As4 C5 in #161 by PET-MAD-S 1.6+D3(BJ) (machine-learned potential) => softest optical mode frequency at q = 0 (negative if unstable) 44.24 cm-1
Ag2 Be1 Pb1 S4 in #121 by PET-MAD-S 1.6 (machine-learned potential) => softest optical mode frequency at q = 0 (negative if unstable) 48.38 cm-1
Cu3PSe4 in I-42m by PBEsol => softest optical mode frequency at q = 0 (negative if unstable) 52.07 cm-1
Ba1 Mg1 O6 Sn2 in #146 by MACE-MPA-0 (machine-learned potential) => softest optical mode frequency at q = 0 (negative if unstable) 115.2 cm-1
C₄H₈N₂OS in #14, under 4 GPa by HSE06+D3(BJ) => softest optical mode frequency at q = 0 (negative if unstable) 67.57 cm-1
Ba1 Cd2 P2 in #164, biaxially strained by +3% in the (112̄0) plane, cell otherwise fixed by r²SCAN => softest optical mode frequency at q = 0 (negative if unstable) 63.98 cm-1
Sr2N in R-3m, on the lattice of Ca2N by rVV10 => softest optical mode frequency at q = 0 (negative if unstable) 112.0 cm-1
B3 F1 O9 Sr5 in #8 by SevenNet-l3i5+D3(BJ) (machine-learned potential) => softest optical mode frequency at q = 0 (negative if unstable) 34.92 cm-1
Cr7 V1 in #139 by SevenNet-l3i5 (machine-learned potential) => softest optical mode frequency at q = 0 (negative if unstable) 173.8 cm-1
As2 Ga2 Nb1 Ti1 in #99 by PBEsol => softest optical mode frequency at q = 0 (negative if unstable) 86.64 cm-1
Li8In in I4/mmm by AM05 => softest optical mode frequency at q = 0 (negative if unstable) 130.0 cm-1
Ga1 Li1 Pt1 Ti1 in #216 by PBEsol => softest optical mode frequency at q = 0 (negative if unstable) 177.2 cm-1, relative permittivity εr (electronic contribution, averaged over directions) 20.23, strong-absorption edge at α = 10 × 10⁴ cm⁻¹ 1.592 eV, reflectance R at λ = 589 nm 67.16 %, n(589 nm) 4.419, imaginary refractive index (589 nm) 4.945
C26H16 in P-1, at 2 GPa by rVV10 (remark: doubtful: the cell isn't fully relaxed) => softest optical mode frequency at q = 0 (negative if unstable) 59.33 cm-1
Ca1 O10 Sn4 Sr1 in #1 by MACE-MPA-0 (machine-learned potential) => softest optical mode frequency at q = 0 (negative if unstable) 42.15 cm-1
C₁₈H₄Cl₄As₄S₄ in #2, under 0.5 GPa by rVV10 => softest optical mode frequency at q = 0 (negative if unstable) 35.16 cm-1
C2 Cr1 Sc1 in #129 by HSE06 => softest optical mode frequency at q = 0 (negative if unstable) 118.8 cm-1
Fe2 Ga2 Ir2 Ti1 Zr1 in #115 by MACE-MPA-0 (machine-learned potential) => softest optical mode frequency at q = 0 (negative if unstable) 89.30 cm-1
InNiSb in F-43m by PBEsol => softest optical mode frequency at q = 0 (negative if unstable) 142.6 cm-1
Ge2 Ru4 Si2 Ta1 Zr2 in #71 by PET-OMAD-S (machine-learned potential) => softest optical mode frequency at q = 0 (negative if unstable) 84.45 cm-1
In1 La5 Se4 in #87 by PET-OMat-S (machine-learned potential) => softest optical mode frequency at q = 0 (negative if unstable) 63.12 cm-1
Se3 Sn5 Te4 Zn2 in #44 by PET-MAD-S 1.6 (machine-learned potential) => softest optical mode frequency at q = 0 (negative if unstable) -121.2 cm-1
Cu3 Ta1 in #194 by SevenNet-0 (machine-learned potential) => softest optical mode frequency at q = 0 (negative if unstable) 42.46 cm-1
Pt1 S1 Se3 V1 in #156 by rVV10 => softest optical mode frequency at q = 0 (negative if unstable) 34.10 cm-1
F6 Hf1 Ta1 in #225 by PBEsol (remark: doubtful: a missing or small moment may come from starting with too little spin, or none) => softest optical mode frequency at q = 0 (negative if unstable) 87.76 cm-1